Calculated properties

Formula; Space group; System; Functional; Remark; Result
MgNi5; #65; -; optPBE-vdW; -; net spin moment 0.30 μB per atom
C13H17I2N5O2Pt; P-1; -; r2SCAN+D3(BJ); -; atomic volume 11.9 A^3/atom
Nb5CrMn4; #123; -; r2SCAN; -; net spin moment 0.07 μB per atom
TiNb2Ru4Al; R-3m; +2% biaxial strain in the (0001) plane; HSE06; -; atomic volume 15.0 A^3/atom
LaAuO2; #58; ε_biax = +1.5% in the (010) plane, all other strains zero; HSE06+BSE; -; refractive index at 589 nm including excitonic effects 2.494
IrMn7; #225; ε_[001] = -0.5%, uniaxial; r2SCAN; doubtful; "E_strained − E_unstrained 0.043 meV/atom; uniaxial normal stress (compression negative) -0.076 GPa"
GaBN2; #115; ε_[110] = -1%, uniaxial; HSE06; -; mean strain normal to the load axis 0.244 %
La2Pd4P3; #119; -; HSE06; -; "electronic DOS in a window of about ±0.2 eV centered on the Fermi energy 0.177 states/eV per atom; G_VRH 53.86 GPa; polycrystalline Young's modulus (Hill) 141.9 GPa; c11 216.1 GPa; c12 80.91 GPa; c13 85.30 GPa"